Computed values

- SnF4(001), reaction Sn* + F* + CH3SH(g) → Sn(SCH3)* + HF(g) at a top Sn atom (originally bonded to 6 F), 1.65 nm² cell: ωB97M-V//r2SCAN+rVV10 (remark: not checked against measurements) reaction energy of the ligand's uptake -0.50 eV